| compound | symmetry | case | method | remark | result |
|---|---|---|---|---|---|
| LaCoAl | P21/c | (100) surface, 9.4 Å film | SCAN+rVV10 | - | density of states within about 0.2 eV of the Fermi level 0.790 states/eV per atom |
| NbPd8 | - | (100) surface slab, film thickness ~8 Å, {110}-oriented with respect to the parent cubic axes, Pt in place of the outermost Pd | DFT-HSE06 | - | density of states within about 0.2 eV of the Fermi level 0.802 states/eV per atom |
| D019 WIr3 | P63/mmc, hexagonal | - | HISS | doubtful | density of states within about 0.2 eV of the Fermi level 0.388 states/eV per atom |
| MnAu3 | - | (0001) film, about 9 Å thick, with Cu for the outermost Au | DFT-HSE06 | doubtful | density of states within about 0.2 eV of the Fermi level 0.302 states/eV per atom; spin polarisation near the Fermi level 1.39 % |
| Ta3MnRu2 | - | (110) surface slab, about 9 Å thick, with vanadium in place of the outermost manganese | DFT-PBEsol | - | density of states within about 0.2 eV of the Fermi level 1.060 states/eV per atom; spin polarisation near the Fermi level -6.38 %; largest spin moment on one atom 0.378 μB |
| SrNiCu2Ga4 | R-3m, rhombohedral | - | DFT-PBEsol | - | density of states within about 0.2 eV of the Fermi level 0.363 states/eV per atom |
| Hf2Mo3Si4(010) surface | P21/c, monoclinic | 6.7-Å-thick slab | rev-vdW-DF2 | - | density of states within about 0.2 eV of the Fermi level 0.552 states/eV per atom |
| MnSnSe4 | P2/m, monoclinic | - | DFT-r2SCAN | - | density of states within about 0.2 eV of the Fermi level 0.157 states/eV per atom; spin polarisation near the Fermi level 39.94 %; largest spin moment on one atom 3.426 μB |
| Ca2ScPd3 | P4/mmm, tetragonal | - | DFT-PBEsol | - | density of states within about 0.2 eV of the Fermi level 0.573 states/eV per atom |
| Co2PtNi2Al5 | - | (101) surface slab, ≈8-Å-thick layer, indices in the ordered crystal's lattice basis | DFT-r2SCAN | - | density of states within about 0.2 eV of the Fermi level 0.397 states/eV per atom; spin polarisation near the Fermi level 15.23 %; largest spin moment on one atom 1.784 μB |
| MgLaSc2Pd4 | R-3m | (11-20) surface, 9.1 Å film | DFT-PBEsol | - | density of states within about 0.2 eV of the Fermi level 0.673 states/eV per atom |
| Rh5Ge2Si(100) surface | Pbam, orthorhombic | 5.4-Å-thick slab | DFT-r2SCAN | - | density of states within about 0.2 eV of the Fermi level 0.843 states/eV per atom |
| SrCuPtGe2 | I-4m2, tetragonal | - | DFT-r2SCAN | - | density of states within about 0.2 eV of the Fermi level 0.458 states/eV per atom |
| C49 ZrSi2 | - | - | HSE12s | - | density of states within about 0.2 eV of the Fermi level 0.191 states/eV per atom |
| CoPt2Ni2Si4(11-20) surface | P3m1, trigonal | 3.9-Å-thick slab | HISS | - | density of states within about 0.2 eV of the Fermi level 0.348 states/eV per atom |
| VB | Pnma | - | r²SCAN-L | - | density of states within about 0.2 eV of the Fermi level 0.279 states/eV per atom |